We ran GGA-PBE on the (010) surface of CdZnSe2 [Cm] (4.1 Å film) and found that its ionization energy is 5.90 eV.
When a (010)-oriented monoclinic Nb2Se3 surface [P21/m] (t_film = 3.4 Å) is calculated with r2SCAN+D3(BJ)-ATM, the ionization energy is 4.82 eV.
We ran HSE06@PBE on the (010) surface of Ga3AlAs4 [Cm] (10.2 Å film) and found that its ionization energy is 5.40 eV.
When a freestanding sheet of monoclinic WMoTe4 [Cm] (3 ML) is calculated with r2SCAN+rVV10 (remark: doubtful), the ionization energy is 4.99 eV.
When a (11-20)-oriented rhombohedral PbSnSSe surface [R3m] (t_film = 8.5 Å) is calculated with DFT-LDA, the ionization energy is 4.87 eV.
We ran HSE06@PBE on a (100)-oriented orthorhombic Cd2ZnS2Se surface [Imm2] (t_film = 4.1 Å) and found that its ionization energy is 6.55 eV.
We ran r2SCAN meta-GGA on the (010) surface of baddeleyite-type NbNO [P21/c] (7.5 Å film) and found that its ionization energy is 3.14 eV.
We ran DFT-LDA on a (11-20)-oriented trigonal Pb2SnSSe2 surface [P3m1] (t_film = 4.3 Å) and found that its ionization energy is 5.04 eV.